Simulation summary

According to PBEsol, a neutral C interstitial in B20 NiSi in P213 (32-atom cell, Si-rich) has an E_f of 3.4 eV.
At the r2SCAN+D4 level, a neutral La vacancy in SrLaCuO4 in I4mm (35-atom cell, from the pure elements) (remark: doubtful: it includes the strain energy of another functional's geometry) shows an E_f of 11.0 eV.
According to PET-OMAD-S (machine-learned potential), a neutral Se-on-S antisite (SeS) (site 2 of 3) in TiMoS₃Se in P3m1 (24-site supercell, all Δμ = 0 relative to the elemental phases) (remark: doubtful: it includes the strain energy of another functional's geometry) has an E_f of 0.3 eV.
According to PBEsol, a neutral Pt-on-Au antisite (PtAu) in Pt₃Au in C2/c (32-atom supercell, Pt-rich conditions) has an E_f of 0.1 eV.
At the r2SCAN level, a neutral missing Si atom (VSi) in tr3-calcium disilicide (48-atom supercell, Si-rich conditions) shows an E_f of 2.6 eV.
At the PBE level, a neutral Y-on-Ta antisite (YTa) in M'-yttrium orthotantalate (24-site supercell, all Δμ = 0 relative to the elemental phases) shows an E_f of 3.9 eV.
According to MACE-MPA-0 (machine-learned potential), a neutral Sb-on-Mg antisite in SrMg2Sb2 in P-3m1 (30-atom cell, from the pure elements) has an E_f of 2.0 eV.
At the PET-MAD-S 1.6 (machine-learned potential) level, a neutral Sr interstitial in SrCu2Sb2 in P4/nmm (30-atom cell, from the pure elements) shows an E_f of 2.3 eV.
At the PBEsol level, neutral H in an interstitial position (Hᵢ) in Cr₂CGe MAX phase (32-site supercell, all Δμ = 0 relative to the elemental phases) shows an E_f of 1.0 eV.
According to r2SCAN, a neutral Sn-on-Si antisite (SnSi) in Sn₂GeSi in R3m (28-site supercell, all Δμ = 0 relative to the elemental phases) (remark: doubtful: it includes the strain energy of another functional's geometry) has an E_f of -0.3 eV.
According to r2SCAN, neutral He in an interstitial position (Heᵢ) in Na₂NBr in P6̄m2 (32-site supercell, all Δμ = 0 relative to the elemental phases) (remark: doubtful: it includes the strain energy of another functional's geometry) has an E_f of 0.3 eV.
According to PBE, a neutral Nb vacancy in Nb2CrB2 in P4/mbm (30-atom cell, from the pure elements) has an E_f of 5.5 eV.
At the PET-OMat-S+D3(BJ) (machine-learned potential) level, neutral interstitial Pd (Pdᵢ) in LiPdO₆Cl in P312 (27-site supercell, all Δμ = 0 relative to the elemental phases) shows an E_f of -2.8 eV.
At the PBE level, a neutral missing Sn atom (VSn) in SnSiGe₂ in R3m (28-site supercell, all Δμ = 0 relative to the elemental phases) (remark: doubtful: it includes the strain energy of another functional's geometry) shows an E_f of 1.1 eV.
According to MACE-MPA-0 (machine-learned potential), a neutral missing B atom (VB) in LaRh₃B₂ in P6/mmm (36-site supercell, all Δμ = 0 relative to the elemental phases) has an E_f of 1.0 eV.
At the PBE level, neutral interstitial Nb (Nbᵢ) in BaTaNb₂O₆ in Amm2 (30-site supercell, all Δμ = 0 relative to the elemental phases) (remark: doubtful: it includes the strain energy of another functional's geometry) shows an E_f of 3.1 eV.
According to PBEsol, a neutral Be-on-S antisite (BeS) (next to 3 Be and 1 Zn) in BeZnS₂ in P3m1 ((0001) biaxial strain ε = -3%, 36-atom cell, relative to the pure elements) (remark: doubtful: it includes the strain energy of another functional's geometry) has an E_f of 7.5 eV.
According to PBEsol, a neutral Co-on-Zr antisite (CoZr) in ZrCo₂ in Fd3̄m (24-atom supercell, Co-rich conditions) has an E_f of 0.2 eV.
At the r2SCAN level, a neutral Ge vacancy in Ru4GeSi3 in R3 (32-atom cell, from the pure elements) shows an E_f of 2.3 eV.
According to PBE, a neutral missing O atom (VO) (site 1 of 3) in β-InGaO₃ (30-site supercell, all Δμ = 0 relative to the elemental phases) has an E_f of 3.8 eV.
According to MACE-MPA-0 (machine-learned potential), a neutral missing S atom (VS) (next to 3 Hg and 1 Mg) in HgMgS₂ in P3m1 (36-site supercell, all Δμ = 0 relative to the elemental phases) has an E_f of 1.5 eV.
At the PBE level, neutral F in an interstitial position (Fᵢ) in ZrHf₂N₄ in Pm (28-site supercell, all Δμ = 0 relative to the elemental phases) shows an E_f of -1.9 eV.
At the MACE-MPA-0+D3(BJ) (machine-learned potential) level, a neutral missing N atom (VN) (next to 2 Ge, 1 Si and 1 Sn) in Ge₄SnSiN₈ in R3m (28-site supercell, all Δμ = 0 relative to the elemental phases) shows an E_f of 2.6 eV.
At the PBE level, a neutral missing H atom (VH) (next to 1 Ce, 10 H and 3 Y) in Y₂CeH₉ in P3̄m1 (36-site supercell, all Δμ = 0 relative to the elemental phases) (remark: doubtful: it includes the strain energy of another functional's geometry) shows an E_f of 0.0 eV.